Relaxed structures from a DFT study of these cases:
- the reaction ZnI* + Cl* + HI(g) → ZnI2* + HCl(g) at a top Zn atom (originally bonded to 4 Cl) on δ-ZnCl2(100)
- the reaction ZnI2* → Zn vacancy + ZnI2(g) at a top Zn atom (originally bonded to 4 Cl) on δ-ZnCl2(100)
- the reaction Zn* + 2 Cl* → Zn vacancy + ZnCl2(g) at a top Zn atom (originally bonded to 4 Cl) on δ-ZnCl2(100)
- the reaction Zn* + 2 Cl* + 2 HI(g) → Zn vacancy + ZnI2(g) + 2 HCl(g) at a top Zn atom (originally bonded to 4 Cl) on δ-ZnCl2(100)
- the vacancy left by removing a top Zn atom (originally bonded to 4 Cl) and 2 Cl on δ-ZnCl2(100)
- the etch reaction ZnCl2(s) + 2 HI(g) → ZnI2(g) + 2 HCl(g) of bulk ZnCl2 (Pna21)
- a top Zn atom (originally bonded to 4 Cl) carrying 1 I (the surface has 1 Cl fewer) on δ-ZnCl2(100)
- a top Zn atom (originally bonded to 4 Cl) carrying 2 I (the surface has 2 Cl fewer) on δ-ZnCl2(100)

They can include metastable forms and reference structures, such as a clean host or a free molecule. Learned potentials proposed many of the starting structures, and made any amorphous part.

A slab (Cl46I2Zn24), relaxed in r2SCAN+rVV10 with the first 25 atoms held:
72
Lattice="14.2558 0 0 6.3256 12.7756 0 0 0 30" pbc="T T F"
Cl 6.195 4.799 6
Cl 2.006 2.344 6.452
Cl 12.91 4.214 7.251
Cl 17.442 6.959 7.283
Cl 15.6 10.086 7.442
Zn 5.166 5.854 7.519
Cl 10.482 6.869 7.508
Cl 8.412 10.094 7.647
Cl 7.174 0.684 7.755
Zn 14.795 3.113 7.762
Cl 14.066 0.387 8.644
Zn 17.054 8.763 8.643
Zn 15.07 12.024 8.582
Zn 12.102 5.801 8.713
Zn 9.831 8.683 8.748
Cl 10.554 0.621 8.873
Cl 4.771 3.65 9.021
Cl 8.427 3.988 9.052
Cl 6.236 7.026 9.148
Cl 18.858 10.069 9.106
Zn 7.963 11.846 9.054
Zn 6.776 2.445 9.185
Cl 13.71 7.322 9.242
Cl 11.514 10.148 9.256
Cl 3.399 0.429 9.473
Zn 18.569 12.201 9.762
Cl 15.347 3.512 9.917
Zn 3.107 2.536 10.236
Zn 7.911 5.894 10.189
Zn 13.246 9.247 10.404
Cl 11.485 4.525 10.5
Cl 16.622 7.689 10.628
Cl 14.7 11.041 10.591
Cl 9.357 7.583 10.697
Cl 7.516 10.648 10.93
Cl 6.315 1.289 11.097
Cl 18.675 12.571 12.005
Cl 7.14 5.148 12.2
Cl 14.525 5.682 12.326
Cl 5.524 8.425 12.289
Cl 9.391 2.18 12.377
Cl 3.571 3.032 12.424
Zn 12.386 4.982 12.528
Zn 17.554 8.181 12.626
Cl 10.772 11.681 12.572
Cl 13.269 9.043 12.676
Zn 8.554 11.344 12.816
Zn 7.301 1.635 13.108
Cl 1.105 0.458 13.365
Cl 16.482 9.959 13.527
Cl 11.022 6.448 13.607
Cl 12.646 3.095 13.759
Zn 18.071 11.509 13.948
Cl 3.295 6.462 14.129
Zn 2.613 1.955 14.191
Cl 8.576 9.505 14.156
Zn 10.564 2.377 14.297
Zn 6.473 8.666 14.314
Cl 13.785 12.442 14.251
Zn 7.644 4.877 14.417
Zn 15.488 5.549 14.37
Zn 12.539 7.888 14.496
Cl 6.319 3.016 14.624
Zn 11.648 11.762 14.686
Cl 10.899 0.376 15.324
Cl 5.347 10.431 15.277
Cl 15.755 3.557 15.402
Cl 9.502 4.041 15.48
Cl 6.832 6.726 15.497
Cl 14.133 6.792 15.711
I 3.893 0.685 16.059
I 11.713 9.647 16.196

A slab (Cl46I2Zn24), relaxed in r2SCAN+rVV10 with the first 25 atoms held:
72
Lattice="14.2558 0 0 6.3256 12.7756 0 0 0 30" pbc="T T F"
Cl 6.195 4.799 6
Cl 2.006 2.344 6.452
Cl 12.91 4.214 7.251
Cl 17.442 6.959 7.283
Cl 15.6 10.086 7.442
Zn 5.166 5.854 7.519
Cl 10.482 6.869 7.508
Cl 8.412 10.094 7.647
Cl 7.174 0.684 7.755
Zn 14.795 3.113 7.762
Cl 14.066 0.387 8.644
Zn 17.054 8.763 8.643
Zn 15.07 12.024 8.582
Zn 12.102 5.801 8.713
Zn 9.831 8.683 8.748
Cl 10.554 0.621 8.873
Cl 4.771 3.65 9.021
Cl 8.427 3.988 9.052
Cl 6.236 7.026 9.148
Cl 18.858 10.069 9.106
Zn 7.963 11.846 9.054
Zn 6.776 2.445 9.185
Cl 13.71 7.322 9.242
Cl 11.514 10.148 9.256
Cl 3.399 0.429 9.473
Zn 18.572 12.202 9.755
Cl 15.347 3.518 9.917
Zn 3.104 2.536 10.245
Zn 7.911 5.893 10.192
Zn 13.247 9.252 10.394
Cl 11.481 4.543 10.507
Cl 16.637 7.668 10.622
Cl 14.699 11.044 10.591
Cl 9.353 7.587 10.695
Cl 7.489 10.64 10.918
Cl 6.343 1.305 11.125
Cl 18.672 12.622 11.985
Cl 7.163 5.144 12.211
Cl 14.53 5.697 12.342
Cl 5.56 8.372 12.292
Cl 9.406 2.239 12.394
Cl 3.562 3.022 12.434
Zn 12.378 5.032 12.528
Zn 17.587 8.151 12.613
Cl 10.766 11.642 12.551
Cl 13.325 9.007 12.659
Zn 8.536 11.352 12.788
Zn 7.313 1.671 13.15
Cl 1.092 0.484 13.292
Cl 16.57 9.981 13.47
Cl 10.979 6.469 13.607
Cl 12.666 3.161 13.774
Zn 18.158 11.523 13.93
Cl 8.579 9.519 14.142
Zn 2.586 1.952 14.203
Cl 3.259 6.495 14.178
Zn 10.599 2.4 14.302
Zn 6.494 8.648 14.319
Zn 7.627 4.872 14.44
Zn 15.435 5.602 14.414
Zn 12.462 7.95 14.47
Cl 6.241 3.057 14.623
I 13.986 12.326 14.604
Zn 11.523 11.594 14.709
Cl 11.115 0.432 15.335
Cl 5.384 10.417 15.281
Cl 15.774 3.592 15.418
Cl 9.474 4.009 15.506
Cl 6.844 6.729 15.523
Cl 14.06 6.893 15.711
Cl 11.57 9.56 15.797
I 3.751 0.527 16.057

A slab (Cl46I2Zn24), relaxed in r2SCAN+rVV10 with the first 25 atoms held:
72
Lattice="14.2558 0 0 6.3256 12.7756 0 0 0 30" pbc="T T F"
Cl 6.195 4.799 6
Cl 2.006 2.344 6.452
Cl 12.91 4.214 7.251
Cl 17.442 6.959 7.283
Cl 15.6 10.086 7.442
Zn 5.166 5.854 7.519
Cl 10.482 6.869 7.508
Cl 8.412 10.094 7.647
Cl 7.174 0.684 7.755
Zn 14.795 3.113 7.762
Cl 14.066 0.387 8.644
Zn 17.054 8.763 8.643
Zn 15.07 12.024 8.582
Zn 12.102 5.801 8.713
Zn 9.831 8.683 8.748
Cl 10.554 0.621 8.873
Cl 4.771 3.65 9.021
Cl 8.427 3.988 9.052
Cl 6.236 7.026 9.148
Cl 18.858 10.069 9.106
Zn 7.963 11.846 9.054
Zn 6.776 2.445 9.185
Cl 13.71 7.322 9.242
Cl 11.514 10.148 9.256
Cl 3.399 0.429 9.473
Zn 18.577 12.205 9.782
Cl 15.352 3.517 9.91
Zn 3.103 2.537 10.231
Zn 7.909 5.893 10.196
Zn 13.243 9.237 10.428
Cl 11.499 4.572 10.541
Cl 16.598 7.717 10.638
Cl 14.643 11.072 10.598
Cl 9.329 7.614 10.699
Cl 7.396 10.705 10.951
Cl 6.395 1.377 11.147
Cl 18.711 12.655 12.012
Cl 7.162 5.191 12.236
Cl 5.467 8.426 12.329
Cl 9.427 2.246 12.449
Cl 3.545 2.945 12.438
Cl 14.605 5.559 12.359
I 10.906 11.515 12.43
Zn 12.411 5.049 12.57
Zn 17.481 8.248 12.652
Cl 13.521 8.846 12.672
Zn 8.417 11.267 12.899
Zn 7.341 1.716 13.192
Cl 16.481 10.098 13.485
Cl 11.034 6.541 13.602
Cl 1.076 0.368 13.676
Cl 12.658 3.198 13.875
Zn 18.096 11.601 13.963
Cl 17.471 6.584 14.215
Cl 8.472 9.429 14.242
Zn 2.692 1.862 14.257
Zn 10.578 2.465 14.381
Zn 15.487 5.49 14.442
Zn 6.356 8.635 14.387
Zn 7.591 4.923 14.472
Zn 12.558 7.956 14.54
Cl 13.859 12.596 14.456
Cl 6.258 3.073 14.657
Zn 11.709 11.89 14.83
Cl 5.27 10.432 15.33
Cl 10.966 0.456 15.376
Cl 15.96 3.528 15.49
Cl 9.466 4.121 15.53
Cl 6.683 6.703 15.578
Cl 4.025 0.727 15.746
Cl 14.039 6.676 15.749
I 11.791 9.727 16.27
